First-principles data

[HSE06, on the structure from r²SCAN+U+rVV10] CuGeO3 in P2_1/m, No. 11: electronic permittivity in HSE06 = 3.52 [lab value: CuGeO3 (Pmma): electronic permittivity = 3.5 (along x, axis labelled x in source)]
[r2SCAN meta-GGA] NaRuO3 in Pn-3, No. 201: bulk modulus = 80 GPa
[r²SCAN+rVV10] Mg4N2Te in Fd-3m, No. 227: density = 3.56 g/cm³, energy above competing phases = 137 meV/atom, cohesive energy = 3.61 eV/atom
[DFT (PBEsol)] Ac2NTe in P4/nmm, (103) surface: work function = 2.5 eV